orthorhombic CoAuAg2 in Pmm2, NSP calculation by r2SCAN meta-GGA (remark: doubtful: it includes the strain energy of another functional's geometry) => energy relative to the ferromagnetically initialized state 810.9 meV per Co atom
rhombohedral HfZr3C3N in R3m, biaxial ε_∥ = +0.8%, (0001) plane by PET-OMAD-S (machine-learned potential) => V/N 12.5 A^3/atom
tetragonal SnSi2 in I4/mmm, biaxial ε_∥ = -1.5%, (110) plane by GGA-PBEsol (remark: doubtful) => E_strain 4.814 meV atom⁻¹
Na in Im-3m by GGA-PBE => elastic modulus C44 6.24 GPa, ν_H 0.342; vs observed: C44 = 4.3 GPa (single crystal, 298 K), Poisson's ratio = 0.34